Simulation summary

CuBiO3 [P21/c, no. 14] by r²SCAN+D3(BJ)-ATM → atomic volume 13.3 A^3/atom
CaRh2Al2 [P4/nmm, no. 129] by DFT (PBEsol) → near-Fermi-level density of states (DOS, window half-width ≈ 0.4 eV) 0.382 states/eV per atom
Zr2Si [I4/mcm], Na substituting for Si, 1 in 8 by DFT (r2SCAN) → substitution energy 5.11 eV
RuCrO4 [Cmmm, no. 65], (010) slab, film thickness 9.6 Å by DFT (r2SCAN) (remark: doubtful) → surface energy γ 0.78 J/m²
Ge15Si [Cm], neutral Ge vacancy (site 13 of 15), 64-atom cell, Ge-rich by SOGGA11 (remark: doubtful: it includes the strain energy of another functional's geometry) → E_form 1.68 eV
ordered Hf0.5Zr0.5STe [P2/m, no. 10] by MACE-MPA-0+D3(BJ) (machine-learned potential) → polycrystalline shear modulus in the Voigt-Reuss-Hill approximation 19.07 GPa, Hill Young's modulus EH 46.59 GPa, Poisson's ratio from the Hill-averaged bulk and shear moduli 0.222
Ba2SrGe6 [Immm, no. 71], (100) slab, film thickness 7.0 Å by hybrid DFT (HSE06) (remark: doubtful: this k-mesh is coarse for a metal) → E_vac − EF 3.23 eV
Mg2NbSb3 [Cmcm, no. 63] by TASK (remark: doubtful) → refractive index n (λ = 589 nm) 2.933